First-principles data

| crystal | system | functional | remark | result |
|---|---|---|---|---|
| polar orthorhombic (Pca21) ZrO2 with Ho on 6.25% of the cation sites and compensating vacancies on 1.56% of the O sites | stress-free, one quasi-random Zr30Ho2O63 cell, single domain, axis 1 the long one and 3 along the polarization as counted from fluorite | DFT-LDA | not checked against measurements | piezoelectric stress constant e33 -1.63 C m⁻²; piezoelectric stress constant e31 -0.72 C m⁻²; piezoelectric stress constant e32 -1.63 C m⁻²; piezoelectric stress constant e15 -0.08 C m⁻²; piezoelectric stress constant e24 0.78 C m⁻² |
| N/Cl anion-codoped Pca21 ZrO<sub>2</sub>, N on 1.56% and Cl on 1.56% of the anion sublattice | zero stress, Zr<sub>32</sub>O<sub>62</sub>NCl supercell, single domain, axis 1 ∥ long axis, axis 3 ∥ P (fluorite reference) | DFT-LDA | not checked against measurements | piezoelectric stress constant e33 -1.73 C m⁻²; piezoelectric stress constant e31 -1.23 C m⁻²; piezoelectric stress constant e32 -1.71 C m⁻²; piezoelectric stress constant e15 -0.20 C m⁻²; piezoelectric stress constant e24 0.74 C m⁻² |
| polar orthorhombic (Pca21) Hf0.5Zr0.5O2 with Sr on 6.25% of the cation sites and Ta on 12.5% of the cation sites | stress-free, one quasi-random Hf13Zr13Ta4Sr2O64 cell, single domain, axis 1 the long one and 3 along the polarization as counted from fluorite | HSE06 hybrid DFT | not checked against measurements | piezoelectric stress constant e33 -1.34 C m⁻²; piezoelectric stress constant e31 -2.80 C m⁻²; piezoelectric stress constant e32 -2.00 C m⁻²; piezoelectric stress constant e15 -0.34 C m⁻²; piezoelectric stress constant e24 0.75 C m⁻² |
| polar orthorhombic (Pca21) Hf0.5Zr0.5O2 with Gd on 6.25% of the cation sites, Ge on 3.12% of the cation sites and compensating vacancies on 1.56% of the O sites | stress-free, one quasi-random Zr15Hf14Gd2GeO63 cell, single domain, axis 1 the long one and 3 along the polarization as counted from fluorite | GGA-PBEsol | not checked against measurements; functionals disagree widely | piezoelectric stress constant e33 -1.19 C m⁻² |
| Hf<sub>0.5</sub>Zr<sub>0.5</sub>O<sub>2</sub>:Ti (Pca2₁, Ti on 12.5% of cation sites) | coherently strained (001) film, -2% biaxial, disorder represented by one Hf<sub>14</sub>Zr<sub>14</sub>Ti<sub>4</sub>O<sub>64</sub> quasirandom cell, single ferroelectric domain, 1-axis long, 3-axis parallel to the fluorite-referenced polarization | r²SCAN+rVV10 | not checked against measurements | piezoelectric stress constant e33 -0.89 C m⁻²; piezoelectric stress constant e31 -1.47 C m⁻²; piezoelectric stress constant e32 -2.06 C m⁻²; piezoelectric stress constant e15 -0.19 C m⁻²; piezoelectric stress constant e24 0.93 C m⁻² |
| polar o-HfO<sub>2</sub> co-doped with cation-site Al (3.12%) and anion-site H (1.56%) | fully relaxed, one Hf<sub>31</sub>AlO<sub>63</sub>H special quasirandom structure (SQS), single-domain, x_1 along the long axis and x_3 along P, with P referenced to fluorite | r²SCAN+rVV10 | not checked against measurements | piezoelectric stress constant e33 -1.54 C m⁻²; piezoelectric stress constant e31 -1.69 C m⁻²; piezoelectric stress constant e32 -1.50 C m⁻²; piezoelectric stress constant e15 -0.28 C m⁻²; piezoelectric stress constant e24 0.63 C m⁻² |